Formula	Symmetry	Theory	Remark	Result
rhenium cobalt silicide Re6Co16Si7	Fm-3m, #225	DFT (r2SCAN)	the magnetic order is undecided	largest local moment 1.29 Bohr magnetons; μ_0M_s 0.58 T; Fermi-level spin polarization magnitude 62 %
manganese cobalt arsenide Mn5Co3As2	P42/mmc, #131	DFT (r2SCAN)	-	magnetic moment per atom 0.00 μ_B/atom
La2SbO2	Cmce, #64	DFT (PBE)	-	mass per unit volume 6.05 g/cm^3; energy relative to competing phases -82 meV atom⁻¹; cohesive energy 6.19 eV per atom
tungsten chromium gallium boride W4CrGaB2	I4/mcm, #140	DFT (r2SCAN)	-	elastic shear modulus 159 GPa; E 403 GPa
yttrium cobalt germanide Y2CoGe2	C2/m, #12	DFT (r2SCAN)	-	mass per unit volume 6.40 g/cm^3; energy relative to competing phases 16 meV atom⁻¹; cohesive energy 4.92 eV per atom; N(EF) 0.54 per eV per atom
potassium cadmium telluride K2CdTe2	Ibam, #72	DFT (PBE)	-	heat of formation -0.88 eV per atom
BaLaCoO4	I4mm	r2SCAN+U	-	volume 14.1 Å³ per atom
huntite-type TbFe3(BO3)4	-	r2SCAN+U	-	mass per unit volume 4.66 g/cm^3; energy relative to competing phases 19 meV atom⁻¹
Rb2MnCl5	P4/mmm	r2SCAN+U	-	mass per unit volume 2.71 g/cm^3; energy relative to competing phases 4 meV atom⁻¹
intermetallic Sm3Bi	Pm-3m, #221	DFT (r2SCAN)	-	heat of formation -0.49 eV per atom
LuSb3F12	Cm	r2SCAN+D3	-	mass per unit volume 5.50 g/cm^3; energy relative to competing phases 54 meV atom⁻¹
Os2MnAl	Fm-3m	DFT (r2SCAN)	-	volume 13.2 Å³ per atom
thallium yttrium cobalt oxide TlYCo2O6	P21/m, #11	r2SCAN+U	-	mass per unit volume 8.18 g/cm^3
titanium vanadium tungsten carbide TiVW2C4	P-3m1, #164	DFT (r2SCAN)	-	largest local moment 0.74 Bohr magnetons; μ_0M_s 0.13 T; Fermi-level spin polarization magnitude 63 %; FM stabilisation energy against the most favourable competing order 1 meV per magnetic atom
EuSiF6	R-3	DFT (PBE)	-	heat of formation -3.42 eV per atom
CsBiOF2	Pnma, #62	DFT (r2SCAN)	-	mass per unit volume 6.24 g/cm^3; energy relative to competing phases 27 meV atom⁻¹; cohesive energy 3.81 eV per atom